## BAs (F-43m) at 3.12% Si occupancy of the B site (1.1×10²¹ Si atoms per cm³), periodically doped with neutral impurities, r2SCAN cell parameters from before doping, excluding SOC
HSE06 on r²SCAN geometries results
remark: this method missed its lab check
Fermi level position above the VBM: 2.027 eV
optical effective mass of electrons m*_opt: 0.371 m₀
unscreened plasma frequency: 2.06 eV